TASK on r2SCAN+rVV10 geometries gives a shorted capacitor of polar (Pca21) Hf0.5Zr0.5O2 (111) between Rh(111) electrodes (6 cation planes thick, ordered alloy, fcc Rh strained to fit the film, abrupt single-domain model, polarization counted from cubic fluorite, with 1 O added for each outermost cation at its top interface) (remark: not checked against measurements; such voltages were far off in lab checks, mostly with the wrong sign) a top-minus-bottom electron barrier asymmetry at D = 0, expressed as a voltage of 0.83 V.
r2SCAN+rVV10 predicts that a shorted capacitor of polar (Pca21) Hf0.5Zr0.5O2 (001) between Ti-ended TiN(111) electrodes (8 cation planes thick, ordered alloy, rock-salt TiN strained to fit the film, abrupt single-domain model, polarization counted from cubic fluorite, with 1/2 F added for each outermost cation at its top interface) (remark: not checked against measurements; sensitive to spin; such voltages were far off in lab checks, mostly with the wrong sign) has a top-minus-bottom electron barrier asymmetry at D = 0, expressed as a voltage of 0.06 V.
r2SCAN+rVV10 predicts that a ferroelectric o-phase (Pca21) Hf0.5Zr0.5O2 (111) layer between two grounded Ru (0001) contacts (6 cation planes thick, ordered alloy, hcp Ru strained to fit the film, abrupt single-domain model, polarization counted from cubic fluorite, with Ge in place of all the outermost cations at its top interface) (remark: not checked against measurements; such voltages were far off in lab checks, mostly with the wrong sign) has a top-minus-bottom electron barrier asymmetry at D = 0, expressed as a voltage of 0.46 V.
r2SCAN+rVV10 gives a wurtzite Al0.67Sc0.33N(0001) film sandwiched between Ti-terminated TiN(111) electrodes under short-circuit conditions (8 cation planes thick, ordered alloy with zigzag chains of the rarer cation, rock-salt TiN strained to fit the film, single domain, with 1/3 F added for each outermost cation at its top interface) (remark: not checked against measurements; the electrode is strained by up to 5.6%; an interface reacted; a band edge is near the Fermi level in r2SCAN+rVV10, so carriers may spill into the film; such voltages were far off in lab checks, mostly with the wrong sign) a top-minus-bottom electron barrier asymmetry at D = 0, expressed as a voltage of -0.37 V.